Calculated properties

Task: estimate the r²SCAN result for the (001) surface of FeAu3 (space group P4/mmm).
Answer: work function 4.74 eV

Task: estimate the r2SCAN+U result for Ca₃LaCr₂Ti₂O₁₂ (space group Pm).
Answer: shear modulus 99 GPa and Young's modulus 253 GPa

Q: What does PBEsol+DMFT at 600 K with a fixed double counting, paramagnetic give for A15 V₃Sb?
A: The paramagnet's gap by DMFT is 0.0 eV, the mass enhancement by DMFT is 1.29, the electronic heat capacity coefficient γ by DMFT, per formula unit is 5.6 mJ/(mol K²), the instantaneous local moment by DMFT is 1.905 μB and the lasting local moment by DMFT is 0.14 μB.
Measurements on it find a band gap of 0 eV (A15, a metal, no gap).

Task: estimate the PBEsol result for a (131) slab of Fe₁₃Ge₂ (space group P1̄).
Answer: surface energy 2.55 J/m²

Q: What does r²SCAN give for Sr3CoNbO7 (space group Aea2)?
A: The net magnetic moment is 0.00 μB per atom.

Task: estimate the r²SCAN result for a (110) slab of monoclinic Ba₂BiTaO₆ (remark: perhaps lowered by a distortion).
Answer: surface energy 0.65 J/m²

Task: estimate the r²SCAN result for Zr₂₁S₈ (space group I4/m).
Answer: net magnetic moment 0.00 μB per atom

Task: estimate the r²SCAN result for a (0001) slab of Ca₂PH (space group R3̄m) (remark: may be polar).
Answer: surface energy 0.80 J/m²

Task: estimate the r2SCAN+DMFT on the frontier bands at 600 K with U = 2.2 eV and J = 0.43 eV, paramagnetic result for KCrS2 (space group R-3m) (u: 2.2, j: 0.43, bands: r2scan, kelvin: 600).
Answer: paramagnet's gap by DMFT on the frontier bands 2.3 eV and paramagnet's lasting local moment along one axis by DMFT on the frontier bands 3 μB

Q: What does derived from diffusion Monte Carlo on cohesion (with LDA's fixed nodes) and from the RPA on formation and cohesion (on r2SCAN's orbitals) give for SrMg₂P₂ (space group P3̄m1)?
A: The shortfall of the RPA's cohesive energy is 0.08 eV per atom.

Q: What does r²SCAN give for a (213) slab of Y₃ZnIn₂ (space group P4/mmm)?
A: The work function is 3.36 eV.

Q: What does r²SCAN give for Pt₂Si₃ (space group P6₃/mmc)?
A: The density is 9.91 g/cm³, the energy above competing phases is 17 meV/atom, the cohesive energy is 5.61 eV/atom and the states at Fermi level is 0.24 per eV per atom.

Task: estimate the LDA result for ScAuGe (space group P6₃mc).
Answer: net magnetic moment 0.00 μB per atom

Task: estimate the r2SCAN+rVV10 result for LiSbS (space group P4/nmm) (remark: the crystal is unstable).
Answer: energy given off on taking up O2 5.65 eV per molecule

Task: estimate the r2SCAN+U result for ordered Na₀.₅Li₀.₅FeSi₂O₆ (space group C2).
Answer: gain of the lowest order found, collinear or not, over the try's own 0.0 meV per magnetic atom, gain of a non-collinear order with the crystal held 0.0 meV per magnetic atom, gain of a non-collinear order over the lowest collinear one 0.0 meV per magnetic atom, gain of a non-coplanar order over the lowest flat or collinear one 0.0 meV per magnetic atom, lead of the lowest order, collinear or not, over parallel spins 7 meV per magnetic atom and magnetisation with spins free to turn 0.00 T

Task: estimate the r2SCAN+rVV10 result for ZnInAsSe (space group R3m).
Answer: formation energy -0.55 eV per atom

Task: estimate the r²SCAN result for ZnGaON (space group Pmc2₁).
Answer: density 5.86 g/cm³, energy above competing phases 76 meV/atom and cohesive energy 4.06 eV/atom

Q: What does r2SCAN+rVV10 give for a (001) slab of ordered In₀.₅Al₀.₅Sb (space group P4̄m2)?
A: The surface energy is 0.78 J/m².

Q: What does r²SCAN give for LiSr₂GaAs₂F₂ (space group P4̄m2)?
A: The net magnetic moment is 0.00 μB per atom.

Task: estimate the r²SCAN result for G-phase Zr₆Co₁₆Ge₇.
Answer: shear modulus 102 GPa and Young's modulus 256 GPa

Task: estimate the derived from diffusion Monte Carlo on cohesion (with LDA's fixed nodes) and from the RPA on formation and cohesion (on r2SCAN's orbitals) result for Ba₈As₅H (space group C2).
Answer: shortfall of the RPA's cohesive energy 0.15 eV per atom

Q: What does r2SCAN+D4 give for C3O6N8 (space group P21212)?
A: The shear modulus is 6 GPa and the Young's modulus is 16 GPa.

Task: estimate the HSE06, with r2SCAN's spin-orbit correction result for GaTeCl (space group Pnnm).
Answer: calculated band gap in the cell 2.87 eV

Q: What does r²SCAN give for DyNiAl₂ (space group Cmcm)?
A: The formation energy is -0.69 eV per atom.